[HSE06] Fr2CrSe2 (Ibam), Cu substituting for Cr, 1 in 6: net spin moment of the cell = 19 μB, largest spin moment on one atom = 3.546 μB
[WC] Li2TlMnBr6 (#2), neutral Li self-interstitial (Li_i), 30-atom simulation cell: net spin moment of the cell = 13 μB, largest spin moment on one atom = 4.268 μB